First-principles data

At the ωB97X-V level, the gas-phase reaction MoO2Br2 + Si(NH2)4 → MoO(NHSi(NH2)3)(OH)Br2 (second reactant: a molecular model of an amino group; surface modeled: silicon nitride) (remark: the new group bends back onto the metal, which a surface may not allow) shows a Hirshfeld charge on the Mo in the product of 0.84 e.
According to ωB97X-D3(BJ), the gas-phase oxidative addition Mo(CH2CHCH2)Cp(CO) + HI → MoH(CH2CHCH2)CpI(CO) has a Hirshfeld charge on the Mo in the product of 0.39 e.
At the ωB97X-D3(BJ) level, the gas-phase reaction Mo(CO)5 + cyclo[NHSiH2NHSiH2] → MoH(cyclo[NSiH2NHSiH2])(CO)5 (second reactant: a molecular model of a silazane ring of two Si; surface modeled: silicon nitride) shows a Hirshfeld charge on the Mo in the product of 0.32 e.
At the ωB97X-D3(BJ) level, the gas-phase oxidative addition Mo(CH2CHCH2)Cp(CO) + SiH4 → MoH(CH2CHCH2)(SiH3)Cp(CO) (remark: the bond is only partly broken in the product) shows a Hirshfeld charge on the Mo in the product of 0.35 e.
According to ωB97X-D3(BJ), the gas-phase oxidative addition Mo(CO)5 + H2O → MoH(OH)(CO)5 has a Hirshfeld charge on the Mo in the product of 0.31 e.
At the ωB97X-D3(BJ) level, the addition channel of the gas-phase MoOCl<sub>4</sub> + CH<sub>3</sub>OH reaction leading to Mo(CH<sub>3</sub>O)(OH)Cl<sub>4</sub> shows a Hirshfeld charge on the Mo in the product of 0.83 e.
According to ωB97X-D3(BJ), the gas-phase reaction MoCl5 + SiH3OSiOSiH3 → Mo(SiCl(OSiH3)2)Cl4 (second reactant: a molecular model of a twofold Si, which is a silylene; surface modeled: silica) (remark: the new group bends back onto the metal, which a surface may not allow) has a Hirshfeld charge on the Mo in the product of 0.51 e and a Hirshfeld charge on the Si at the reaction site in the product of 0.41 e.
According to ωB97X-D3(BJ), the gas-phase oxidative addition MoHCp(CO)2 + NH3 → MoH2(NH2)Cp(CO)2 (remark: a species has a lower, rearranged form) has a Hirshfeld charge on the Mo in the product of 0.40 e.
According to ωB97X-D3(BJ), the bimolecular gas-phase insertion step SiF<sub>2</sub> + MoCl<sub>4</sub> → Mo(SiClF<sub>2</sub>)Cl<sub>3</sub> has a Hirshfeld charge on the Mo in the product of 0.50 e and a Hirshfeld charge on the Si in the product of 0.32 e.
According to ωB97X-D3(BJ), the addition channel of the gas-phase MoO<sub>2</sub>F<sub>2</sub> + Si<sub>2</sub>H<sub>6</sub> reaction leading to Mo(SiH<sub>3</sub>O)<sub>2</sub>F<sub>2</sub> has a Hirshfeld charge on the Mo in the product of 0.95 e and a Hirshfeld charge on the Si at the reaction site in the product of 0.39 e.
According to ωB97X-D3(BJ), the gas-phase reaction MoOCl4 + SiH3OH → Mo(OSiH3)(OH)Cl4 (second reactant: a molecular model of a lone silanol, in its smallest model; surface modeled: silica) has a Hirshfeld charge on the Mo in the product of 0.85 e.
According to ωB97X-D3(BJ), the addition channel of the gas-phase MoOF<sub>4</sub> + N<sub>2</sub>H<sub>4</sub> reaction leading to Mo(NH<sub>2</sub>NH)(OH)F<sub>4</sub> has a Hirshfeld charge on the Mo in the product of 0.97 e.